Computed values

Crystal & Space group & Functional & Result & expt. \\
\hline
Ca6As2PI3 & C2/m & r2SCAN+rVV10 shifted to the HSE06 gap & refractive index at 589 nm normal to the ab plane 2.57; RI at 589 nm (along b) 2.63; a-axis refractive index at 589 nm 2.63 & - \\
Cs3Ca2At2Cl5 & I4/mmm & r2SCAN+rVV10 shifted to the HSE06 gap & refractive index at 589 nm (E ⊥ c) 1.81; refractive index n in the crystallographic c direction at λ = 589 nm 1.83 & - \\
Rb2Mg2SeS2 & C2/m & r2SCAN+rVV10 shifted to the HSE06 gap & RI at 589 nm (along b) 1.97; n (λ = 589 nm, E nearly ⊥ ab) 1.98; refractive index at 589 nm in a direction 7° from the a axis 2.02 & - \\
PdPtS2 & Pmmm & r2SCAN shifted to the HSE06 gap & a-axis refractive index at 589 nm 3.76; RI at 589 nm (along b) 3.48; refractive index n in the crystallographic c direction at λ = 589 nm 4.81 & - \\
CuH10As4O16 & P-1 & r2SCAN+rVV10 shifted to the HSE06 gap & refractive index at 4° from [001] at a wavelength of 589 nm 1.61; n (λ = 589 nm, E at 38° to b) 1.63; refractive index at 589 nm in a direction 39° from the a axis 1.67 & - \\
ZnSiN2 & I-42d & r2SCAN shifted to the HSE06 gap & refractive index at 589 nm (E ⊥ c) 2.18; refractive index n in the crystallographic c direction at λ = 589 nm 2.15 & ZnSiN2 (Pna21): refractive index 2.18 (film, at 676.4 nm, in the basal plane, TM guided mode, assumed to be n_y), refractive index 2.205 (film, at 676.4 nm, along c, TE max guided mode, assumed to be n_z) \\
MgWO3(TeO3) & R3 & r2SCAN+rVV10 shifted to the HSE06 gap & refractive index at 589 nm (E ⊥ c) 2.16; refractive index n in the crystallographic c direction at λ = 589 nm 1.94 & - \\
Pd2RuF8 & C2/m & r2SCAN shifted to the HSE06 gap & refractive index at 589 nm in a direction 26° from the a axis 2.01; refractive index at 21° from [001] at a wavelength of 589 nm 2.16; RI at 589 nm (along b) 2.29 & - \\
MgCo2Mn4O12 & C2 & r2SCAN+U+rVV10 shifted to the HSE06 gap & refractive index at 589 nm normal to the ab plane 2.17; RI at 589 nm (along b) 2.60; a-axis refractive index at 589 nm 2.62 & - \\
Ag6ClF5 & C2/m & r2SCAN shifted to the HSE06 gap & refractive index at 46° from [001] at a wavelength of 589 nm 2.09; refractive index at 589 nm in a direction 23° from the a axis 2.10; RI at 589 nm (along b) 2.12 & - \\
Ba3Al2Bi4 & C2/c & r2SCAN+rVV10 shifted to the HSE06 gap & refractive index at 589 nm in a direction 7° from the a axis 4.15; RI at 589 nm (along b) 4.27; n (λ = 589 nm, E nearly ⊥ ab) 4.36 & - \\
Cs5As2Br2 & Cmce & r2SCAN+rVV10 shifted to the HSE06 gap & a-axis refractive index at 589 nm 2.19; RI at 589 nm (along b) 2.19; refractive index n in the crystallographic c direction at λ = 589 nm 2.20 & - \\
Tl3V2Cl7 & Cmmm & r2SCAN+U+rVV10 shifted to the HSE06 gap & a-axis refractive index at 589 nm 2.10; RI at 589 nm (along b) 2.10; refractive index n in the crystallographic c direction at λ = 589 nm 2.12 & - \\
α′-Ca(BH4)2 & I-42d & r2SCAN shifted to the HSE06 gap & refractive index at 589 nm (E ⊥ c) 1.61; refractive index n in the crystallographic c direction at λ = 589 nm 1.62 & - \\
CsHg3Br7 & C2/m & r2SCAN+rVV10 shifted to the HSE06 gap & refractive index at 589 nm in a direction 41° from the a axis 1.93; RI at 589 nm (along b) 2.12; refractive index at 38° from [001] at a wavelength of 589 nm 2.41 & - \\
CsAg2BiS3 & P2_1/c & r2SCAN shifted to the HSE06 gap with spin–orbit coupling & n(589 nm) nearly ⊥ bc 3.20; RI at 589 nm (along b) 3.36; refractive index at 7° from [001] at a wavelength of 589 nm 3.64 & - \\
SrVH2O & I4/mcm & r2SCAN shifted to the HSE06 gap & refractive index at 589 nm (E ⊥ c) 2.25; refractive index n in the crystallographic c direction at λ = 589 nm 2.34 & - \\
Ba2CoInO5 & P21 & r2SCAN+U shifted to the HSE06 gap & refractive index at 4° from [001] at a wavelength of 589 nm 2.06; RI at 589 nm (along b) 2.06; n(589 nm) nearly ⊥ bc 2.11 & - \\
Na3Ce2USe6 & C2/m & r2SCAN+rVV10 shifted to the HSE06 gap & RI at 589 nm (along b) 2.29; a-axis refractive index at 589 nm 2.31; refractive index at 589 nm normal to the ab plane 2.35 & - \\
K3NaBe2H8 & P-3m1 & r2SCAN shifted to the HSE06 gap & refractive index at 589 nm (E ⊥ c) 1.65; refractive index n in the crystallographic c direction at λ = 589 nm 1.64 & - \\
Cs2InI5 & I4mm & r2SCAN shifted to the HSE06 gap with spin–orbit coupling & refractive index at 589 nm (E ⊥ c) 2.12; refractive index n in the crystallographic c direction at λ = 589 nm 1.97 & - \\
C11H10BrF3N2O3S & P-1 & r2SCAN+rVV10 shifted to the HSE06 gap & refractive index at 589 nm in a direction 11° from the a axis 1.50; n (λ = 589 nm, E at 39° to b) 1.75; refractive index at 44° from [001] at a wavelength of 589 nm 1.90 & - \\
CsScPo2 & P6_3/mmc & r2SCAN+rVV10 shifted to the HSE06 gap & refractive index at 589 nm (E ⊥ c) 3.77; refractive index n in the crystallographic c direction at λ = 589 nm 3.20 & - \\
KCo2Cr3S8 & C2/m & r2SCAN shifted to the HSE06 gap & refractive index at 589 nm in a direction 14° from the a axis 3.86; refractive index at 29° from [001] at a wavelength of 589 nm 4.35; n(589 nm, E nearly ⊥ ac) 5.41 & - \\
Na2AgPdO4 & P2/m & r2SCAN shifted to the HSE06 gap & refractive index at 589 nm in a direction 21° from the a axis 2.27; refractive index at 49° from [001] at a wavelength of 589 nm 4.03; RI at 589 nm (along b) 6.00 & - \\
BiInBr6 & C2 & r2SCAN shifted to the HSE06 gap with spin–orbit coupling & n (λ = 589 nm, E nearly ⊥ ab) 2.27; refractive index at 589 nm in a direction 3° from the a axis 2.34; RI at 589 nm (along b) 2.35 & - \\
Y2NiTiO6 & R3 & r2SCAN+U shifted to the HSE06 gap & refractive index at 589 nm (E ⊥ c) 2.17; refractive index n in the crystallographic c direction at λ = 589 nm 2.12 & - \\
TlCrRuO6 & P312 & r2SCAN shifted to the HSE06 gap & refractive index at 589 nm (E ⊥ c) 4.40; refractive index n in the crystallographic c direction at λ = 589 nm 4.17 & - \\
CuRhS2 & R-3m & r2SCAN shifted to the HSE06 gap & refractive index at 589 nm (E ⊥ c) 3.75; refractive index n in the crystallographic c direction at λ = 589 nm 4.09 & - \\
Ag2PbCl4 & C2/m & r2SCAN shifted to the HSE06 gap with spin–orbit coupling & RI (589 nm, ⊥ bc plane) 2.03; RI at 589 nm (along b) 2.11; refractive index n in the crystallographic c direction at λ = 589 nm 2.13 & - \\
SnF4 & I41/amd & r2SCAN shifted to the HSE06 gap & refractive index at 589 nm (E ⊥ c) 1.58; refractive index n in the crystallographic c direction at λ = 589 nm 1.55 & - \\
K3CeP2S8 & P2_1/c & r2SCAN+rVV10 shifted to the HSE06 gap & RI at 589 nm (along b) 1.97; refractive index at 14° from [001] at a wavelength of 589 nm 1.99; refractive index at 589 nm in a direction 13° from the a axis 1.99 & - \\